DFT results

[r2SCAN] Na2H [P-3m1], neutral H vacancy, 27-atom cell, H-rich: ΔE_f = 0.60 eV
[PBE] InGaAl2Se6 [P1], neutral Ga interstitial, 30-atom cell, from the pure elements (remark: doubtful: it includes the strain energy of another functional's geometry): ΔE_f = 1.19 eV
[LDA] trigonal Sn₂PtSSe₅ [P3m1], neutral S_Sn defect (site 2 of 2), 36-site supercell, all Δμ = 0 relative to the elemental phases (remark: doubtful: it includes the strain energy of another functional's geometry): ΔE_f = 1.91 eV
[rVV10] hexagonal NbWSe₄ [P-6m2], neutral v_Se defect (next to 3 W), 24-site supercell, all Δμ = 0 relative to the elemental phases: ΔE_f = 3.27 eV
[r²SCAN+D4] β-InSe, neutral Oᵢ defect, -4.5% biaxial (0001) strain, 32-atom supercell, In-rich conditions (remark: doubtful: it includes the strain energy of another functional's geometry): ΔE_f = 0.00 eV
[PBEsol] SrAg2Si2 [I4/mmm], neutral Ag-on-Si antisite, 25-atom cell, from the pure elements: ΔE_f = 0.88 eV
[r2SCAN] PtPdSi [I-4m2], neutral Pd-on-Pt antisite, 24-atom cell, from the pure elements: ΔE_f = 0.26 eV
[r2SCAN] orthorhombic ordered In₀.₅Ga₀.₅P [Pmn2₁], neutral P_In defect, in-plane strain: -2.25% biaxial, plane: (001), cell size: 32 atoms, μ_i = μ_i(pure element) (remark: doubtful: it includes the strain energy of another functional's geometry): ΔE_f = 2.64 eV